HSE predicts that ordered Mg0.5Cd0.5O in R-3m, #166 has a computed smallest direct gap of 3.44 eV, a computed band gap in the presence of spin-orbit coupling of 2.95 eV, a calculated density of 6.28 g cm⁻³ and an energy relative to competing phases of 60 meV atom⁻¹.

the study of doping limits (r2SCAN, against HSE06's band edges) predicts that CaIn2Se4 in Pnma, #62 has an E_C − E_F at the n-type doping limit of -0.05 eV and a p-type pinning level E_pin − E_VBM of 0.29 eV.

r²SCAN gives Y7CdF23 in Pm, #6 a bulk modulus of 93 GPa.

HSE predicts that AlBH4 in F-43m has a computed energy gap of 3.38 eV.

r²SCAN predicts that Cu2HgGa in P4/nmm, #129 has a heat of formation of 0.06 eV atom⁻¹.

r2SCANh gives Ag23InBAs7S32 in Cm, #8 a calculated density of 4.85 g cm⁻³ and an energy relative to competing phases of 19 meV atom⁻¹.

r2SCAN+rVV10 gives CsRh2Sb2 in I4/mmm, #139 a calculated density of 7.07 g cm⁻³, an energy relative to competing phases of -50 meV atom⁻¹, an E_coh per atom of 4.14 eV atom⁻¹ and a density of states at the Fermi level of 0.29 per eV per atom.

r²SCAN gives ZnSiP2 in Pna2_1, #33 a cell volume per atom of 18.9 Å^3/atom.

r2SCAN+rVV10 gives TiSeS in P6_3mc, #186 a magnetization M of 0.00 Bohr magnetons per atom.

optB86b-vdW predicts that NaLi5MgTe4 in P2_1/m, #11 has a cell volume per atom of 25.2 Å^3/atom.

r²SCAN predicts that ZrTa8S in P4/nmm, #129 has a shear modulus of elasticity of 57 GPa and an E of 148 GPa.

r2SCAN+rVV10 predicts that LiAlZr6I12 in R-3, #148 has a cell volume per atom of 32.2 Å^3/atom.

r²SCAN gives Ni2Cu3Bi in P4/nmm, #129 a magnetization M of 0.00 Bohr magnetons per atom.

r²SCAN predicts that the (100) surface of Rb2NaYH6 in Fm-3m has a γ_surf of 0.28 J m-2.

r2SCAN+rVV10 gives dimorphite (As4S3) a heat of formation of -0.12 eV atom⁻¹.

HSE predicts that KLiAgSbSe4 in I-4, #82 has a computed smallest direct gap of 1.56 eV.